DFT results

According to DFT-r2SCAN, LuNi2B2C in I4/mmm has a c-axis resistivity–mean free path product of 9.280 10⁻¹⁶ Ω m².
According to DFT-r2SCAN, SrCu2Ge2 in I4/mmm has a c-axis resistivity–mean free path product of 10.29 10⁻¹⁶ Ω m².
At the DFT-r2SCAN level, SrPt2ZnGa in No. 119 shows a c-axis resistivity–mean free path product of 15.16 10⁻¹⁶ Ω m².
According to DFT-PBEsol, YTi2N3 in P-3m1 (on the lattice of YZr2N3) has a c-axis resistivity–mean free path product of 22.56 10⁻¹⁶ Ω m².
At the r2SCAN+rVV10 level, CaVB4 in P6/mmm (on the lattice of CaNbB4) shows a c-axis resistivity–mean free path product of 19.80 10⁻¹⁶ Ω m².
At the DFT-PBEsol level, Ru2Ir in No. 194 shows a c-axis resistivity–mean free path product of 4.886 10⁻¹⁶ Ω m².
At the DFT-r2SCAN level, BaRuGa3 in No. 107 shows a c-axis resistivity–mean free path product of 31.75 10⁻¹⁶ Ω m².
At the DFT-PBEsol level, CaIrAl3 in No. 107 shows a c-axis resistivity–mean free path product of 12.31 10⁻¹⁶ Ω m².
At the DFT-r2SCAN level, HfNbSi2As2 in No. 99 shows a c-axis resistivity–mean free path product of 61.94 10⁻¹⁶ Ω m².
At the DFT-r2SCAN level, Ta2Ru3In in No. 123 shows a c-axis resistivity–mean free path product of 242.0 10⁻¹⁶ Ω m².
At the DFT-PBEsol level, AuAg2Sn in P3m1 shows a c-axis resistivity–mean free path product of 11.79 10⁻¹⁶ Ω m².
At the SOGGA level, CaGeC in No. 129 shows a c-axis resistivity–mean free path product of 32.89 10⁻¹⁶ Ω m².
At the DFT-r2SCAN level, LaPdZnGa2 in No. 119 shows a c-axis resistivity–mean free path product of 10.83 10⁻¹⁶ Ω m².
At the DFT-r2SCAN level, Sr2NaLaIr in P4/mmm (on the lattice of Sr2CaLaIr) shows a c-axis resistivity–mean free path product of 30.10 10⁻¹⁶ Ω m².
At the DFT-PBEsol level, Cu3Se2 in No. 155 (at the lattice parameters of Pd3Se2) shows a c-axis resistivity–mean free path product of 12.42 10⁻¹⁶ Ω m².
At the DFT-r2SCAN level, TaNb4 in I4/mmm (on the lattice of TaMo4) shows a c-axis resistivity–mean free path product of 4.379 10⁻¹⁶ Ω m².